Simulation summary

With r²SCAN, we obtain for TaTiHf3NbSi4 (Pm) a mean bond length at the Nb site for 6-fold coordination of 2.685 Å and a mean bond length at the Hf site for 6-fold coordination of 2.719 Å.